Q: What does DD-r2SCAN give for Mg on the Hf site (Mg(Hf)) in baddeleyite-type HfO2 (total magnetic moment 1 μB for q = -1 and 0 μB for q = -2) (remark: one charge is never the lowest (negative U); such values missed their lab check)?
A: The vertical PL energy, conduction band electron captured by the defect at q = -1 is 3.53 eV.